DFT results

Within r²SCAN, Cs2Al4O7 in P-1 is found to have a magnetic moment of 0.00 Bohr magnetons per atom.